AMSET, without screening, in r²SCAN with spin-orbit coupling predicts that CaBi2Se4 (R-3m) (temperature: 900, carriers: electrons, doping: 19) has an electron mobility at 900 K (AMSET) of 16 cm² V⁻¹ s⁻¹, a thermoelectric power from AMSET for 10¹⁹ electrons/cm³ at 900 K of -247 μV K⁻¹ and a (S²σ)_max (n-type, T = 900 K, AMSET) of 2.4 μW/(cm K²).
AMSET without the carriers' screening of phonons (r²SCAN's bands fitted to HSE06's, with spin-orbit coupling) predicts that La3AlTe6 (Cmc21) has an electron mobility at 900 K (AMSET) of 6 cm² V⁻¹ s⁻¹, a (S²σ)_max (n-type, T = 900 K, AMSET) of 4.9 μW/(cm K²), a thermoelectric power from AMSET for 10¹⁹ electrons/cm³ at 900 K of -422 μV K⁻¹, a maximum figure of merit zT under electron doping at 900 K using an assumed lattice thermal conductivity of 0.38, a μ_e (AMSET, 900 K, second-best axis) of 3 cm² V⁻¹ s⁻¹ and a 1/τ_POP (electrons, pure crystal, 900 K) of 330.5 per ps.
AMSET without the carriers' screening of phonons (r²SCAN's bands fitted to HSE06's, with spin-orbit coupling) gives rocksalt potassium hydride an electron mobility at 900 K (AMSET) of 7 cm² V⁻¹ s⁻¹, a (S²σ)_max (n-type, T = 900 K, AMSET) of 7.3 μW/(cm K²), a thermoelectric power from AMSET for 10¹⁹ electrons/cm³ at 900 K of -436 μV K⁻¹, a maximum figure of merit zT under electron doping at 900 K using an assumed lattice thermal conductivity of 0.45, a μ_e (AMSET, 900 K, second-best axis) of 7 cm² V⁻¹ s⁻¹ and a 1/τ_POP (electrons, pure crystal, 900 K) of 444.0 per ps.
AMSET without the carriers' screening of phonons (r²SCAN's bands fitted to HSE06's, with spin-orbit coupling) predicts that Lu3CuGeSe7 (P63) has an electron mobility at 900 K (AMSET) of 12 cm² V⁻¹ s⁻¹, a (S²σ)_max (n-type, T = 900 K, AMSET) of 6.0 μW/(cm K²), a thermoelectric power from AMSET for 10¹⁹ electrons/cm³ at 900 K of -382 μV K⁻¹, a maximum figure of merit zT under electron doping at 900 K using an assumed lattice thermal conductivity of 0.45, a μ_e (AMSET, 900 K, second-best axis) of 8 cm² V⁻¹ s⁻¹ and a 1/τ_POP (electrons, pure crystal, 900 K) of 275.6 per ps.
AMSET without the carriers' screening of phonons (r²SCAN's bands fitted to HSE06's, with spin-orbit coupling) gives calcium scandium oxide (CaSc2O4) (Pnma) an electron mobility at 900 K (AMSET) of 3 cm² V⁻¹ s⁻¹, a (S²σ)_max (n-type, T = 900 K, AMSET) of 2.2 μW/(cm K²), a thermoelectric power from AMSET for 10¹⁹ electrons/cm³ at 900 K of -409 μV K⁻¹, a maximum figure of merit zT under electron doping at 900 K using an assumed lattice thermal conductivity of 0.17, a μ_e (AMSET, 900 K, second-best axis) of 2 cm² V⁻¹ s⁻¹ and a 1/τ_POP (electrons, pure crystal, 900 K) of 642.7 per ps.
AMSET, without screening, in r²SCAN with spin-orbit coupling gives ScGaS3 (Cmc2_1) (temperature: 900, carriers: electrons, doping: 19) an electron mobility at 900 K (AMSET) of 4 cm² V⁻¹ s⁻¹, a thermoelectric power from AMSET for 10¹⁹ electrons/cm³ at 900 K of -502 μV K⁻¹ and a (S²σ)_max (n-type, T = 900 K, AMSET) of 8.1 μW/(cm K²).
AMSET without the carriers' screening of phonons (r²SCAN's bands fitted to HSE06's, with spin-orbit coupling) gives In3GaO6 (R-3) an electron mobility at 900 K (AMSET) of 27 cm² V⁻¹ s⁻¹, a (S²σ)_max (n-type, T = 900 K, AMSET) of 2.9 μW/(cm K²), a thermoelectric power from AMSET for 10¹⁹ electrons/cm³ at 900 K of -238 μV K⁻¹, a maximum figure of merit zT under electron doping at 900 K using an assumed lattice thermal conductivity of 0.21, a μ_e (AMSET, 900 K, second-best axis) of 27 cm² V⁻¹ s⁻¹ and a 1/τ_POP (electrons, pure crystal, 900 K) of 254.5 per ps.
AMSET without the carriers' screening of phonons (r²SCAN's bands fitted to HSE06's, with spin-orbit coupling) predicts that Mg4ZnSe5 (R3m) has an electron mobility at 900 K (AMSET) of 34 cm² V⁻¹ s⁻¹, a (S²σ)_max (n-type, T = 900 K, AMSET) of 2.9 μW/(cm K²), a thermoelectric power from AMSET for 10¹⁹ electrons/cm³ at 900 K of -234 μV K⁻¹, a maximum figure of merit zT under electron doping at 900 K using an assumed lattice thermal conductivity of 0.22, a μ_e (AMSET, 900 K, second-best axis) of 42 cm² V⁻¹ s⁻¹ and a 1/τ_POP (electrons, pure crystal, 900 K) of 204.8 per ps.